We ran hybrid DFT (HSE06) on Pb$_{3}$SnGe$_{2}$Si$_{2}$ [C2] (remark: doubtful: it includes the strain energy of another functional's geometry) and found that its energy of mixing ΔE$_{mix}$ (reference states: Sn$_{2}$GeSi and Pb$_{2}$GeSi, both in space group I212121) is 1.000 meV/atom.